First-principles data

* the reaction Al(dmap)I* → Al(dmap)* + I* on Al-terminated Ni2Al3(10-11), dmap: 1-dimethylamino-2-propoxide: harmonic transition-state theory on rev-vdW-DF2 (remark: this method missed its lab check on barriers) decadic logarithm of the forward rate coefficient in s⁻¹ at 200 °C 9.9, decadic logarithm of the forward rate coefficient in s⁻¹ at 300 °C 10.4, decadic logarithm of the forward rate coefficient in s⁻¹ at 400 °C 10.7, log10 kb (s⁻¹ per site, unit coverages) at 300 °C 9.3